First-principles data

According to r²SCAN, Ni substituting for Si at the Σ5 (310)[001] symmetric tilt grain boundary in fluorite CoSi2 (one solute atom per 0.89 nm²) (remark: not checked against measurements; the host has moments that may be an artifact; the fracture surfaces are metastable) has a Rice-Wang change in cleavage work per impurity atom (negative when embrittling), impurity at its minimum-energy site on either cleaved surface of -0.40 eV, a segregation-induced change in ideal work of fracture per unit area, solute at its most stable site on either fracture surface of -0.07 J/m2 and a surface binding energy of the solute with respect to a substitutional site in bulk CoSi2, most stable site on either fracture surface, negative for binding of -1.98 eV.
According to r²SCAN, the 60 Ga atoms in a-InGaO (In:Ga = 1:5) (defect-free, quenched sample 8) (remark: not checked against measurements; a learned potential made the glass) has a standard deviation of the initial-state Ga 1s core-level shift across atoms of 0.21 eV, a lowest initial-state Ga 1s BE shift relative to the site average of -0.46 eV and a highest Ga 1s binding energy shift from the atoms' average in the initial-state approximation of 0.71 eV.
At the RPBE//rev-vdW-DF2 level, the elementary step N2H4* → NH2NH* + H* on the Rh(111) surface precovered by 2.5 Me-amd nm⁻² (1.57 nm² cell, Me-amd: N,N'-dimethylacetamidinate) (remark: the clean surface's cell may differ in width) shows a coverage-induced shift of the transition-state energy from its clean-surface value, both relative to the gas phase of 0.54 eV.
At the r2SCAN molecular dynamics level, one impact of a neutral 35 eV Ar atom on GaN(0001) with three Cl for every four top Ga atoms (incident along the normal, aimed at a point 0.1 Å from the middle of the widest gap between the top atoms, on a line that passes 0.89 Å from Ga 0.1 Å below the top and 0.96 Å from N 0.7 Å below the top, slab at 0 K, depths below the host's highest atom, negative above it) (remark: one trajectory, not a mean) shows a projectile kinetic energy at 33.3 fs of 14.05 eV, a projectile kinetic energy at 65 fs of 2.74 eV, a projectile kinetic energy at 123.8 fs of 2.16 eV, a projectile kinetic energy at 181.5 fs of 2.59 eV and a projectile kinetic energy at 219.3 fs of 2.61 eV.
According to LAK with a full core hole on r2SCAN geometries, an O atom (neighbours Ga at 1.94 Å (which has 4 O), In at 2.22 Å (5 O), In at 2.22 Å (5 O), In at 2.30 Å (6 O); 1.67 Å from the defect) at an O vacancy (charge +2; the missing O was bonded to 2 In, 1 Ga and 1 Zn; nearest metals In at 2.0 Å, Ga at 2.1 Å, In at 2.6 Å, Zn at 2.8 Å and Zn at 3.2 Å) in amorphous phase of In-Ga-Zn-O with 3:1:2 cation stoichiometry (1 eV broadening, energy scale calibrated to ZnO's measured peak) (remark: not checked against measurements; a learned potential made the glass; includes a lasting rearrangement of the glass) has an O K-edge absorption cross section at the 1st of 2 peaks of 1.19 Mb and an O K-edge absorption cross section at the 2nd of 2 peaks of 0.69 Mb.
According to r²SCAN, the Ge-Y pair (Ge_{Zr}–Y_{Zr}) in m-zirconia (charge -1, atom: O with 1 Ge at 1.85 Å, 1 Zr at 2.15 Å and 1 Y at 2.29 Å, 1.8 Å from the defect) has a QTAIM atomic charge of O in the ground state of -1.33 e and a Δq_Bader(O) relative to the pristine bulk of -0.03 e.
According to r2SCAN on HSE06 geometries, a Pd-for-Zn substitution in ZnO (zinc oxide) (charge +1, spin 3/2, about C3v symmetry, nucleus: Zn with 4 O at 1.96 to 2.01 Å, 3.29 Å from the atom with the most spin, mean of 3 alike) has a quadrupole coupling constant of ⁶⁷Zn of 9.24 MHz and a net unpaired spin inside the atomic Voronoi polyhedron of 0.006 electrons.
At the HSE06 on r2SCAN geometries level, an O atom (bonded to 3 In and 1 Ga; 2.73 Å from the defect) at an O vacancy holding one H (charge +1; as H on metal; the missing O was bonded to 2 In, 1 Ga and 1 Zn; nearest metals Ga at 1.7 Å, In at 2.2 Å, In at 2.5 Å, Zn at 2.5 Å and Ga at 3.2 Å) in amorphous phase of In-Ga-Zn-O with 2:1:3 cation stoichiometry (remark: such values missed their lab check; a learned potential made the glass) shows a C_Q(¹⁷O) of 3.92 MHz.
At the r2SCAN+rVV10 on rev-vdW-DF2 geometries level, an ordered monolayer of the phosphonic acid C18H39O3P (R-PO(OH)2 → RPO3* + H2, R = octadecyl) on bare Ru(0001) (3.17 molecules per nm², 1 per cell) (remark: not checked against measurements) shows a reaction energy per molecule relative to the uncoated surface and gas-phase molecules (negative = favorable) of -3.50 eV and a bare-substrate work function of 5.16 eV.
According to LAK on r2SCAN geometries, a Zn atom (bonded to 4 O at 1.90 to 2.03 Å) (the 3rd highest in coupling of 4 such) in a-InZnO (In:Zn = 1:3) (defect-free, quenched sample 5) (remark: such values missed their lab check; a learned potential made the glass; the sign means little, as η is near 1) has an electric quadrupole interaction constant C_Q(⁶⁷Zn) of -22.5 MHz.
According to HSE06, the Ta-O pair (Ta_{Hf}–O_{i}) in HfZrO4 (HZO) [Pc, #7] (polar orthorhombic phase, Hf and Zr in alternate (001) planes, charge -2, spin 1/2, about C1 symmetry, nucleus: Hf with 8 O at 2.10 to 2.59 Å, 3.32 Å from the atom with the most spin) has a net unpaired spin inside the atomic Voronoi polyhedron of 0.022 electrons and a d-projected spin magnetization within the atom's PAW sphere of 0.016 electrons.
According to ωB97X-D3(BJ), the reactant complex of the gas-phase insertion GaF3 + SiHCl → Ga(SiHClF)F2 (singlet) has a Ga–F distance (bond broken in the reaction) of 1.94 Å, a Mayer bond order of the Ga–F bond broken in the reaction of 0.47, a r_Ga–Si (bond formed during the reaction) of 3.04 Å, a Mayer bond index of the Ga-Si bond that the reaction creates of 0.03, a r_Si–F (bond formed during the reaction) of 1.81 Å and a Mayer bond index of the Si-F bond that the reaction creates of 0.63.